* Ge3Te4 [C2/m]: r2SCAN+rVV10 V/N 27.6 Å^3/atom
* NiAuO2 [P63/mmc]: r2SCAN+U Ni magnetic moment 1.41 μ_B, Au magnetic moment -0.14 μ_B, O magnetic moment -0.07 μ_B
* Tl2IrBr2F4 [#12]: r2SCAN+rVV10 in-plane electron mass 12 mₑ, electron DOS effective mass 8.9 mₑ, effective density of states in the conduction band at room temperature 6.7e+20 cm^-3, separation between the lowest conduction band and the next one of the same spin 1.25 eV, energy offset to the CBM of the other spin channel 0.95 eV, effective mass of holes 1.6 mₑ
* Sn3(AsO4)F3 [#146]: r2SCAN nearest-neighbour As–O distance 1.69 Å, nearest-neighbour Sn–F distance 2.08 Å
* V2O3(SeO4)2 [#15]: r2SCAN electron DOS effective mass 3.1 mₑ, effective density of states in the conduction band at room temperature 1.4e+20 cm^-3, energy of the next conduction band above the lowest one 0.00 eV, effective mass of holes 4.6 mₑ, hole DOS mass m_dh 7.7 mₑ, effective density of states in the valence band at room temperature 5.3e+20 cm^-3
* La3Cu4Si4 [#71]: r2SCAN optical dielectric constant (real part, 633 nm) 9.1, imaginary part of the dielectric function at 633 nm 19
* NpSnBr5 [#11]: r2SCAN+rVV10 energy above the convex hull 57 meV/atom, cohesive energy per atom 3.67 eV/atom, density 5.53 g cm⁻³, ΔE_f with SOC -1.376 eV/atom
* TlLaSn2Cl8 [#2]: r2SCAN+rVV10 EFG V_zz (Sn) -14.4 ×10²¹ V/m², electric field gradient asymmetry η at the tin nucleus 0.15
* Sr8CuAu2 [#12]: r2SCAN ⟨V_Bader⟩(Sr) 34.6 Å³, ⟨V_Bader⟩(Cu) 63.5 Å³, ⟨V_Bader⟩(Au) 64.3 Å³
* Ca4Ga3 [#166]: r2SCAN ⟨V_Bader⟩(Ca) 16.8 Å³, ⟨V_Bader⟩(Ga) 42.3 Å³
* Y6RhP2S3 [#12]: r2SCAN DOS at the Fermi level 0.44 per eV per atom
* YCo2RhB2 [#65]: r2SCAN EFG V_zz (Y) 13.0 ×10²¹ V/m², electric field gradient asymmetry η at the yttrium nucleus 0.06, EFG V_zz (Co) -4.28 ×10²¹ V/m², electric field gradient asymmetry η at the cobalt nucleus 0.86, magnitude of C_Q(Co) 43.4 MHz, frequency of the uppermost Co NQR line 8.58 MHz
* C7H10Cl3NO4 [#144]: r2SCAN+rVV10 m_n* parallel to the (001) plane 15 mₑ, electron mass parallel to the c-axis 11 mₑ
* CaGa2Si2 [#164]: r2SCAN small-sphere absorption in water over the 400–700 nm range 7.4 μm²/μm³, small-sphere absorption in water over the 700–1350 nm range 1.8 μm²/μm³
* Ag3Zn5 [Cmmm]: r2SCAN L* (CIELAB colour) 85, CIE a* 0.00, CIE b* -1, CIELAB chroma C* 1
* V4W2Al3C3 [#15]: r2SCAN interband ε_2 at 3 eV 18, interband ε_2 at 5 eV 13
* K2Na3P3O10 [C2/c]: r2SCAN average electron effective mass 0.57 mₑ
* NaCaF3 [Pnma]: r2SCAN shifted to the HSE06 gap index of refraction for a-polarized light (589 nm) 1.40, index of refraction along b at a wavelength of 589 nm 1.39, real part of the refractive index for E ∥ c at 589 nm 1.40
* Mo2Zn2Al7 [#12]: r2SCAN Mo 4d projected DOS at the Fermi level (states/eV per Mo atom) 0.97, Zn 3d projected DOS at the Fermi level (states/eV per Zn atom) 0.018, Al 3p projected DOS at the Fermi level (states/eV per Al atom) 0.22
* C9H4N3OSTl [#14]: r2SCAN+SOC r2SCAN band gap with spin-orbit coupling 2.07 eV
* EuFe2Si2 [#139]: r2SCAN plasma energy ħω_p 2.01 eV, root-mean-square Fermi velocity 2.05 ×10⁵ m/s, resistivity–mean free path product (ρλ) 26.7 ×10⁻¹⁶ Ω m², lowest plasma frequency ω_p 1.94 eV, ħω_p (max) 2.15 eV, electrical resistivity times electron mean free path (ρ·λ) for transport along the best axis 24.4 ×10⁻¹⁶ Ω m²
* YPtCu [#187]: r2SCAN nearest-neighbour Pt–Cu distance 2.48 Å, nearest-neighbour Y–Pt distance 3.07 Å
* SrGd2PdO5 [#127]: r2SCAN ⟨q_Bader⟩(Sr) 1.62 e, ⟨q_Bader⟩(Gd) 2.10 e, ⟨q_Bader⟩(Pd) 0.73 e, ⟨q_Bader⟩(O) -1.31 e
* Rb2CuMnI6 [Cm]: r2SCAN+U+rVV10 density of states at the Fermi energy including spin-orbit interaction 0.12 per eV per atom